| Compound | Symmetry | Theory | Remark | Result |
|---|---|---|---|---|
| InAu2Lu2 | P4/mbm | RPBE | not checked against measurements; the lattice has imaginary phonons at 295 K in one or more functionals | (ħω_p,a)² 10.9 eV²; squared Drude plasma frequency (ħω_p)² along c 31.1 eV² |
| Co2MoB4 | Immm | r²SCAN | not checked against measurements | (ħω_p,a)² 14.8 eV²; (ħω_p,b)² 21.1 eV²; squared Drude plasma frequency (ħω_p)² along c 11.1 eV² |